Al<sub>2</sub>SbO<sub>6</sub> [P4<sub>2</sub>/mnm] | r²SCAN | μ<sub>0M</sub> 0.12 T | spin polarisation P(E<sub>F</sub>) -78 %
VCr2Si6 [C222] | r²SCAN | μ<sub>0M</sub> 0.11 T | spin polarisation P(E<sub>F</sub>) -81 %
TiTlNa<sub>2</sub>Br<sub>6</sub> [P1] | r2SCAN+U+rVV10 | μ<sub>0M</sub> 0.038 T
NbTiO<sub>4</sub> [Cmmm] | r2SCAN+U | μ<sub>0M</sub> 0.17 T | spin polarisation P(E<sub>F</sub>) 77 %
MnBi<sub>3</sub>Na<sub>4</sub>Se<sub>8</sub> [R-3m] | r2SCAN+rVV10 | μ<sub>0M</sub> 0.12 T | spin polarisation P(E<sub>F</sub>) 100 %
NiMgCa<sub>2</sub>Ba [P4/mmm] | r²SCAN | μ<sub>0M</sub> 0.053 T | spin polarisation P(E<sub>F</sub>) 26 %
GaAuBa<sub>4</sub> [P4/mmm] | r2SCAN+rVV10 | μ<sub>0M</sub> 0.046 T | spin polarisation P(E<sub>F</sub>) -24 %
NpAg<sub>2</sub>Tl<sub>2</sub>S<sub>4</sub> [C2/m] | r²SCAN | μ<sub>0M</sub> 0.16 T